DFT results

LDA run on Lu2Pd2In, (100) film, about 8 Å thick (on the ordered crystal's own axes), with Hf for the outermost Lu finished: work function = 4.24 eV
PBE run on Pt2GeSi [Pmn21, orthorhombic], (100) surface, 3.6 Å thick layer finished: work function = 4.87 eV
r2SCAN run on LaIrSi3 [I4mm, tetragonal], (100) surface, 8.6 Å thick layer finished: work function = 4.08 eV
PBE run on tungsten mononitride, slab cut parallel to the (10-10) plane, around 8 angstroms thick, outermost tungsten swapped out for gallium finished: work function = 5.84 eV
optB88-vdW run on Ta2NbC3 [P-62m, hexagonal], (10-11) surface, 10.0 Å thick layer finished: work function = 4.98 eV
PBEsol run on L21 ZrCu2Al, (110) surface, 8.7 Å thick layer finished: work function = 4.39 eV
PBEsol run on CaNiGeH [P4/nmm, tetragonal], (100) surface, 7.9 Å thick layer finished: work function = 3.31 eV
PBEsol run on hcp Y [P63/mmc], (10-11) surface, 10.9 Å film finished: work function = 3.20 eV; vs expt.: Y (hcp, P63/mmc): work function 3.1 eV (polycrystal)
PBE run on gold, slab cut parallel to the (111) plane, thickness: approx. 12 Å finished: work function = 5.22 eV
PBEsol run on osbornite (titanium mononitride), (001) surface, 10.6 Å thick layer finished: work function = 3.01 eV; vs expt.: TiN (Fm-3m): work function 4.7 eV
PBE run on rhodium silicide, slab cut parallel to the (010) plane, around 9 angstroms thick, outermost rhodium swapped out for nickel finished: work function = 4.51 eV
PBE run on distrontium cuprate [Immm, orthorhombic], (001) surface, 6.3 Å thick layer finished: work function = 2.16 eV
r2SCAN run on Zr3C2N [P-31m], (10-10) surface, 14.6 Å film finished: work function = 3.35 eV
PBEsol run on Ti3Pb [P63/mmc, hexagonal], (0001) surface, 9.5 Å thick layer finished: work function = 4.31 eV
PBE run on TiTaC2 [R-3m], (11-20) surface, 7.7 Å film finished: work function = 4.01 eV
LDA run on titanium disilicide, slab cut parallel to the (001) plane, around 9 angstroms thick, outermost titanium swapped out for tantalum finished: work function = 4.43 eV